Computed values

| crystal | space group | case | functional | remark | result |
|---|---|---|---|---|---|
| Ru2Co3 intermetallic | Immm | - | r²SCAN+rVV10 | - | average DOS within approximately ±0.2 eV of the Fermi level 0.844 states/eV per atom; spin polarisation in the vicinity of the Fermi level -41.54 %; maximum spin magnetic moment on a single atom 1.996 μB |
| Ge4C | C2/m | (110) surface plane, film thickness 3.6 Å | BEEF-vdW | - | average DOS within approximately ±0.2 eV of the Fermi level 0.225 states/eV per atom |
| YTi2Rh3 intermetallic | P4/mmm | (110) surface plane, film thickness 8.7 Å | r²SCAN+SOC | - | average DOS within approximately ±0.2 eV of the Fermi level 0.749 states/eV per atom |
| CoGa2 intermetallic | Cmcm | (001) surface plane, film thickness 6.9 Å | r²SCAN+rVV10 | - | average DOS within approximately ±0.2 eV of the Fermi level 0.643 states/eV per atom |
| LaMn2SiN | Cmcm | (100) surface plane, film thickness 5.7 Å | HSE06 hybrid DFT | not the ground state | average DOS within approximately ±0.2 eV of the Fermi level 0.307 states/eV per atom; spin polarisation in the vicinity of the Fermi level 14.03 %; maximum spin magnetic moment on a single atom 3.126 μB |
| Ta5Fe intermetallic | P4/mmm | (101) surface plane, film thickness 6.0 Å | r²SCAN+rVV10 | - | average DOS within approximately ±0.2 eV of the Fermi level 0.956 states/eV per atom; spin polarisation in the vicinity of the Fermi level -8.05 %; maximum spin magnetic moment on a single atom 2.292 μB |
| NbWMo4 intermetallic | Cmm2 | (100) surface plane, film thickness 6.3 Å | DFT (PBEsol) | - | average DOS within approximately ±0.2 eV of the Fermi level 1.056 states/eV per atom |
| barium silicide (BaSi2) | C2/m | - | HSE06 hybrid DFT | - | average DOS within approximately ±0.2 eV of the Fermi level 0.276 states/eV per atom |
| Ni7Cu3 intermetallic | C2/m | (110) surface plane, film thickness 10.1 Å | DFT-LDA | - | average DOS within approximately ±0.2 eV of the Fermi level 1.476 states/eV per atom; spin polarisation in the vicinity of the Fermi level -65.78 %; maximum spin magnetic moment on a single atom 0.642 μB |
| CaLa2Pd | Pnma | (001) surface, 9.6 Å film | HSE06 hybrid DFT | - | average DOS within approximately ±0.2 eV of the Fermi level 0.977 states/eV per atom |
| SrZn2GeSi | I4mm | - | HSE06 hybrid DFT | - | average DOS within approximately ±0.2 eV of the Fermi level 0.154 states/eV per atom |
| Ti2Al | - | (010) film, about 9 Å thick, with Cd for the outermost Al | r2SCAN meta-GGA | - | average DOS within approximately ±0.2 eV of the Fermi level 0.838 states/eV per atom; spin polarisation in the vicinity of the Fermi level 7.98 %; maximum spin magnetic moment on a single atom 0.999 μB |
| AuAg3 | C2/m | - | DFT-LDA | - | average DOS within approximately ±0.2 eV of the Fermi level 0.244 states/eV per atom; average electron speed at the Fermi level 12.62 10⁵ m/s |
| In8Se | I4/mmm | (110) surface, 16.0 Å film | r²SCAN+SOC | - | average DOS within approximately ±0.2 eV of the Fermi level 0.365 states/eV per atom |
| TaIr2 | I41/amd | (101) surface, 7.7 Å film | DFT (PBEsol) | - | average DOS within approximately ±0.2 eV of the Fermi level 0.741 states/eV per atom |
| Sc5GeTe4 | I4/m | (100) surface plane, film thickness 18.2 Å | BEEF-vdW | - | average DOS within approximately ±0.2 eV of the Fermi level 0.613 states/eV per atom |
| Ge5Te6 | C2/m | (110) surface plane, film thickness 5.8 Å | DFT-LDA | doubtful: the cells may differ in a second way, such as a distortion that only some of them made, so their differences needn't come from the stated change | average DOS within approximately ±0.2 eV of the Fermi level 0.465 states/eV per atom |
| SrZn2Al5 intermetallic | Immm | (010) surface plane, film thickness 14.6 Å | DFT (PBEsol) | - | average DOS within approximately ±0.2 eV of the Fermi level 0.358 states/eV per atom |
| ZrTiPd intermetallic | P4/nmm | - | DFT (PBEsol) | - | average DOS within approximately ±0.2 eV of the Fermi level 0.836 states/eV per atom |
| ScAl2 intermetallic | P63/mmc | (10-10) surface plane, film thickness 4.6 Å | r2SCAN meta-GGA | - | average DOS within approximately ±0.2 eV of the Fermi level 0.511 states/eV per atom |
| Y4AsTe3 | I4/mmm | - | N12 | - | average DOS within approximately ±0.2 eV of the Fermi level 0.444 states/eV per atom |
| yttrium scandium selenide (Y4ScSe4) | I4/m | - | vdW-DF-cx | - | average DOS within approximately ±0.2 eV of the Fermi level 0.734 states/eV per atom |
| Sr2In3Bi2 intermetallic | C2/m | (100) surface plane, film thickness 11.2 Å | MS1 | - | average DOS within approximately ±0.2 eV of the Fermi level 0.451 states/eV per atom |
| Ca4PtAu | - | (101) film, about 12 Å thick ({111} on the underlying cubic axes), with Mg for the outermost Ca | HSEsol+SOC | - | average DOS within approximately ±0.2 eV of the Fermi level 0.330 states/eV per atom |